* the reaction MoO(OH)I2* → MoOI2* + OH* on Mo(110): rev-vdW-DF2 (remark: further bonds break past the saddle) d(Mo–O) at the transition state for the bond being cleaved 2.51 Å, ν_imag of the transition state (magnitude, slab frozen) 64 cm^-1, Q_ads^TS (Bader, net) -1.83 e, ZPE correction to the forward barrier -0.01 eV